## CsSrSb in P4/nmm, No. 129
HSE06 results
calculated smallest valence-to-conduction band separation at the same k-point: 1.99 eV

## Mn₂(BF₄)F₃ in C2, No. 5
r2SCAN+U+rVV10 results
enthalpy of formation: -2.97 eV per atom

## CsNiInF₆ in Imma, No. 74
r2SCAN+U results
bulk modulus K: 49 GPa

## Re₂Ni₂Ir in P2₁/m, No. 11
r2SCAN results
shear modulus of elasticity: 126 GPa
Young modulus: 335 GPa